formula	space group	system	functional	remark	calculated band gap [eV]	lab value
hafnium tin oxide Hf₃SnO₈	No. 121	-	DD-RSH-CAM	-	6.75	-
gold zirconium sulfide Au₄ZrS₄	No. 121	-	r²SCAN	doubtful: the gap is so narrow that the bands may be crossed or inverted	0.08	-
KAsS₂	No. 164	-	WC	-	0.76	-
Ga₃AlP₂Sb₂	No. 35	-	GW (G0W0@HSE06)	-	1.09	-
ZnSc₂SeS₃	No. 8	in the ZnGa₂SeS₃ lattice	HISS	-	3.18	-
chalcopyrite CuGaSe₂	No. 122	-	B3LYP	-	1.59	band gap = 1.68 eV (chalcopyrite)
BaSrLaHfO₆	No. 8	-	HSEsol	doubtful: a missing or small moment may come from starting with too little spin, or none	0.00	-
K3AlP2	Ibam	+0.8% biaxial strain in the (001) plane	DSH	-	1.99	-